compound, symmetry, case, method, remark, result
Sr4SiGeO8, F222, -, PBEsol, doubtful, hole mass (harmonic mean over directions) 2.171 m_e
Tl2ReBr6, C2/m, -, HSE06, not the ground state, hole mass (harmonic mean over directions) 1.308 m_e; largest spin moment on one atom 2.221 μB
MgSnAt4, C2/m, -, rVV10, -, hole mass (harmonic mean over directions) 0.500 m_e; shear modulus (Hill average) 8.43 GPa; Young's modulus (Hill average) 21.93 GPa; Poisson's ratio (Hill average) 0.301
CaO3, Aea2, -, optB88-vdW, -, hole mass (harmonic mean over directions) 2.038 m_e
ZnTe, "R-3m, no. 166", "freestanding sheet, 3 layers", LDA, -, hole mass (harmonic mean over directions) 0.211 m_e
Cs2LaBiSe4, "P2/m, no. 10", -, r²SCAN, -, hole mass (harmonic mean over directions) 0.577 m_e; shear modulus (Hill average) 18.88 GPa; Young's modulus (Hill average) 47.85 GPa; Poisson's ratio (Hill average) 0.268; longitudinal speed of sound in a polycrystal 3.304 km/s; transverse speed of sound in a polycrystal 1.861 km/s
Li2PdBr6, "P-31m, no. 162", -, TASK, -, hole mass (harmonic mean over directions) 2.223 m_e
SrCoO6At, P312, -, SCAN, doubtful, hole mass (harmonic mean over directions) 4.614 m_e